Calculated properties

According to HSE06 on r²SCAN geometries, an O atom (bonded to 3 In at 2.11 to 2.13 Å) in InGaZnO4 quenched into the amorphous state at 270 K ps⁻¹ (melt-quench model no. 5, without defects) (remark: such values missed their lab check; a learned potential made the glass) has a quadrupole coupling C_Q of ¹⁷O of 5.94 MHz.